DFT results

## RuO$_{4}$ on clean β-Si$_{3}$N$_{4}$(0001), associative (non-dissociative) adsorption at 0.67 nm⁻²
r²SCAN+rVV10 results
remark: not checked against measurements; not fully relaxed; the surface is metastable, as it has a lower form
adsorption energy (negative if bound): -6.54 eV

## O$_{3}$ adsorbed on a (10$\bar{1}$5) ruthenium surface already carrying 1.8 ethylcyclopentadienyl ligands per square nanometer, supercell area of 1.69 nm²
rev-vdW-DF2 results
remark: this method missed its lab check on clean surfaces; includes a transfer of charge that depends on the cell, and is probably overstated; an adsorbed state may be short-lived; only a state on top of the layer, and a chemisorbed one may have been missed; it may split as it lands
adsorption energy (negative if bound): -1.04 eV

## CH$_{3}$ on N(CH$_{3}$)$_{2}$-precovered Mo(110) (4.5 N(CH$_{3}$)$_{2}$/nm²), supercell area of 1.12 nm²
rev-vdW-DF2 results
remark: this method missed its lab check on clean surfaces; the layer rearranges into a higher form than its reference, and a lower one may exist
adsorption energy (negative if bound): -2.16 eV
change in adsorption energy from the clean surface (positive if weaker): 0.52 eV

## HCl adsorbate on the Si-terminated (011) surface of PtSi (axis setting b < a < c) precovered with 7.6 Pt atoms per nm², supercell area of 1.58 nm²
rev-vdW-DF2 results
remark: this method missed its lab check on clean surfaces; an adsorbed state may be short-lived; the layer has a lower arrangement that the search missed
adsorption energy (negative if bound): -0.36 eV

## Hf(NEtMe)4 adsorbed on bare Ti(0001), associative (non-dissociative) adsorption at 0.64 nm⁻²
r²SCAN+rVV10 results
remark: this method missed its lab check; the slab's magnetism is unchecked; the slab's magnetism is probably much exaggerated; at best metastable, as a reacted form is lower in r2SCAN+rVV10
adsorption energy (negative if bound): -2.79 eV

## SiCl$_{3}$F adsorbed on the Si/Ti-terminated Ti$_{5}$Si$_{3}$(0001) surface
RPBE//rev-vdW-DF2 results
remark: the same calculation in rev-vdW-DF2 missed its lab check; the program warned about an electronic state
adsorption energy (negative if bound): -1.02 eV
formation energy (against HF(g), SiH4(g), HCl(g) and H2(g)): -4.24 eV

## Ru(Me-amd)2(CO)2 adsorbed on Ru/Si-terminated CsCl-type RuSi(110), Me-amd: N,N'-dimethylacetamidinate
r²SCAN+rVV10//rev-vdW-DF2 results
remark: the same calculation in rev-vdW-DF2 missed its lab check
adsorption energy (negative if bound): -1.52 eV

## W(CO)$_{6}$ on the bare (111) surface of bixbyite Y$_{2}$O$_{3}$, associative (non-dissociative) adsorption at 0.52 nm⁻²
ωB97M-V//r²SCAN+rVV10 results
remark: not checked against measurements
adsorption energy (negative if bound): -2.06 eV

## TaCl$_{5}$ on an otherwise clean Pt(111) surface, associative (non-dissociative) adsorption at 0.94 nm⁻²
vdW-DF2 results
remark: the same calculation in r2SCAN+rVV10 missed its lab check
adsorption energy (negative if bound): -0.62 eV

## WCl$_{5}$ adsorbed on the I-precovered (5.6 nm⁻²), Si-terminated (112) surface of tetragonal WSi$_{2}$, supercell area of 1.24 nm²
r²SCAN+rVV10//rev-vdW-DF2 results
remark: the same calculation in rev-vdW-DF2 missed its lab check on clean surfaces; the surface itself rearranges; the layer rearranges into a higher form than its reference, and a lower one may exist; the layer has a lower arrangement that the search missed; may include a further rebuilding of the surface
adsorption energy (negative if bound): -0.73 eV

## Si$_{3}$H$_{8}$ at the Si-terminated (111) surface of CoSi$_{2}$ precovered by 3.4 acac per nm², 1.49 nm² cell, acac: acetylacetonate
optB88-vdW//rev-vdW-DF2 results
remark: the same calculation in rev-vdW-DF2 missed its lab check on clean surfaces; the layer has a lower arrangement that the search missed
adsorption energy (negative if bound): -0.51 eV

## Ti(OiPr)4 adsorbed on Ge(100)-(2×1), with one Cl on each dimer atom, coverage 0.39 per nm², intact
rev-vdW-DF2//r²SCAN+rVV10 results
remark: not checked against measurements
adsorption energy (negative if bound): -0.70 eV

## O$_{2}$ adsorbed on Rh(211) already carrying 7.5 O adatoms per square nanometre, supercell area of 1.07 nm²
RPBE//rev-vdW-DF2 results
remark: the same calculation in rev-vdW-DF2 missed its lab check on clean surfaces; an adsorbed state may be short-lived
adsorption energy (negative if bound): -0.64 eV

## SiH(CH$_{3}$)$_{3}$ on Ir(111) in the presence of preadsorbed acac (3.1 ligands/nm²), 1.61 nm² cell, acac: acetylacetonate
rev-vdW-DF2 results
remark: this method missed its lab check on clean surfaces; the layer has a lower arrangement that the search missed; the search may have missed a lower arrangement of the layer
adsorption energy (negative if bound): -0.33 eV

## Co(CH$_{2}$CHCH$_{2}$)(CO)$_{3}$ adsorbed on the mixed cobalt/silicon-terminated (100) face of CoSi already covered with 2.6 N(CH$_{3}$)$_{2}$ species per square nanometer, supercell area of 1.56 nm²
RPBE//rev-vdW-DF2 results
remark: the same calculation in rev-vdW-DF2 missed its lab check on clean surfaces; an adsorbed state may be short-lived
adsorption energy (negative if bound): 0.61 eV
change in adsorption energy from the clean surface (positive if weaker): 0.78 eV

## CF2 adsorbed on amorphous Ta2O5 with 4.7 OH per nm², coverage 0.79 per nm², intact
RPBE-D3//r²SCAN+rVV10 results
remark: not checked against measurements; one small patch, and a learned potential made the glass; the surface is metastable, as it has a lower form; at best metastable, as a reacted form is lower in r2SCAN+rVV10; a bond of the surface opens
adsorption energy (negative if bound): -0.99 eV

## SiH3(NMe2) adsorbed on GaAs(100)-(2×2), ending in As dimers with one H each, associative (non-dissociative) adsorption at 0.78 nm⁻²
r²SCAN+rVV10 results
remark: not checked against measurements
adsorption energy (negative if bound): -0.46 eV

## CF$_{2}$ adsorbed on Si(111) with monolayer OH termination of the top Si atoms, associative (non-dissociative) adsorption at 0.87 nm⁻²
ωB97M-V//r²SCAN+rVV10 results
remark: not checked against measurements; an idealized termination; at best metastable, as a reacted form is lower in r2SCAN+rVV10
adsorption energy (negative if bound): -0.35 eV

## adsorbed MoCl$_{5}$ on a fluorinated wz-ZnO (10$\bar{1}$0) surface carrying 11.9 F atoms per nm², associative (non-dissociative) adsorption at 0.75 nm⁻²
r²SCAN+rVV10 results
remark: not checked against measurements; partly dissociated, with a bond stretched by over 18%; the surface is metastable, as it has a lower form; at best metastable, as a reacted form is lower in r2SCAN+rVV10; a bond of the surface opens
adsorption energy (negative if bound): -2.27 eV

## AlH3(N(CH3)3) adsorbed on Al-terminated RuAl(100) precovered with 13.0 F per nm², supercell area of 1.07 nm²
r²SCAN+rVV10//rev-vdW-DF2 results
remark: the same calculation in rev-vdW-DF2 missed its lab check on clean surfaces; the layer rearranges into a higher form than its reference, and a lower one may exist; an adsorbed state may be short-lived
adsorption energy (negative if bound): -2.63 eV
change in adsorption energy from the clean surface (positive if weaker): -0.30 eV

## H$_{2}$ adsorbed at aminated monoclinic HfO$_{2}$(001) (bridging NH$_{2}$: 3.8 nm⁻², bridging OH: 3.8 nm⁻²), associative (non-dissociative) adsorption at 0.95 nm⁻²
r²SCAN+rVV10 results
remark: not checked against measurements; the surface is metastable, as it has a lower form
adsorption energy (negative if bound): -0.13 eV

## W(NtBu)2(NMe2)2 adsorbed on bare Cu2O(111), associative (non-dissociative) adsorption at 0.81 nm⁻²
ωB97M-V//r²SCAN+rVV10 results
remark: not checked against measurements
adsorption energy (negative if bound): -3.75 eV

## O$_{2}$ adsorbed on low-cristobalite SiO$_{2}$(101) with a surface Si–H density of 4.9 nm⁻², associative (non-dissociative) adsorption at 0.61 nm⁻²
RPBE-D3//r²SCAN+rVV10 results
remark: not checked against measurements; at best metastable, as a reacted form is lower in r2SCAN+rVV10
adsorption energy (negative if bound): -0.10 eV

## cyclo[CHCHCHCHCHCHCHCH] adsorbed on an Al/Cu-terminated η2-CuAl(001) slab (axes b < c < a)
r²SCAN+rVV10//rev-vdW-DF2 results
remark: the same calculation in rev-vdW-DF2 missed its lab check
adsorption energy (negative if bound): -2.72 eV
formation energy (against CH4(g) and H2(g)): 9.18 eV

## atomic fluorine adsorbed on the Al-terminated (110) surface of Al$_{3}$Ti with 10.7 preadsorbed carbon atoms per nm², supercell area of 1.4 nm²
rev-vdW-DF2 results
remark: this method missed its lab check on clean surfaces; the surface itself rearranges; the layer rearranges into a lower form than its reference; the layer has a lower arrangement that the search missed; may include a further rebuilding of the surface
adsorption energy (negative if bound): -6.40 eV

## Al(CH3CH(CH2)CH3)2(Me-amd) adsorbed on Al-terminated NiAl(100), Me-amd: N,N'-dimethylacetamidinate
rev-vdW-DF2 results
remark: this method missed its lab check; some starts fell apart, so it may be short-lived
adsorption energy (negative if bound): -3.08 eV
formation energy (against Al(s), CH4(g), NH3(g) and H2(g)): 5.36 eV

## EtSH adsorbed on GaN(0001), with H on three in four of the top Ga atoms, coverage 0.95 per nm², intact
r²SCAN+rVV10 results
remark: not checked against measurements; the slab has an unscreened polarization field
adsorption energy (negative if bound): -1.44 eV

## CH$_{3}$NCH$_{2}$ adsorbate on the aluminum-terminated (110) face of Al$_{3}$Ta already covered by 17.2 additional aluminum atoms per square nanometer, supercell area of 1.4 nm²
RPBE//rev-vdW-DF2 results
remark: the same calculation in rev-vdW-DF2 missed its lab check on clean surfaces; the surface itself rearranges
adsorption energy (negative if bound): -0.71 eV
change in adsorption energy from the clean surface (positive if weaker): -0.05 eV

## N(CH$_{3}$)$_{3}$ adsorbed on the Al/Cu-terminated (101) surface of θ-CuAl$_{2}$
rev-vdW-DF2 results
remark: this method missed its lab check
adsorption energy (negative if bound): -1.04 eV
formation energy (against CH4(g), NH3(g) and H2(g)): 1.58 eV

## Si$_{2}$Cl$_{6}$/Mo$_{3}$Si(110) (Si termination, PF$_{3}$ precoverage 3.0 nm⁻²), supercell area of 1.35 nm²
optB88-vdW//rev-vdW-DF2 results
remark: the same calculation in rev-vdW-DF2 missed its lab check on clean surfaces
adsorption energy (negative if bound): -0.87 eV

## ZnEt2 adsorbed on bare tetragonal SrTiO3(001), SrO-ended, associative (non-dissociative) adsorption at 0.83 nm⁻²
ωB97M-V//r²SCAN+rVV10 results
remark: not checked against measurements; the real surface's reconstruction is left out
adsorption energy (negative if bound): -1.55 eV

## OH on fluorinated MgO(111) (13.1 bridging F/nm²), associative (non-dissociative) adsorption at 1.09 nm⁻²
rev-vdW-DF2//r²SCAN+rVV10 results
remark: not checked against measurements
adsorption energy (negative if bound): -0.10 eV